IrH adsorbed on the Al/Ir-terminated IrAl(110) surface | rev-vdW-DF2 | shortest bond from adsorbate Ir to surface Al 2.36 Å | shortest bond from adsorbate Ir to surface Ir 2.62 Å | Ir-H bond length within the adsorbate 1.62 Å